DFT results

According to PET-MAD-S 1.6 (machine-learned potential), the (001) surface of TiNbN2 (I41/amd) (4.3 Å film) has a specific surface energy of 1.12 J m⁻².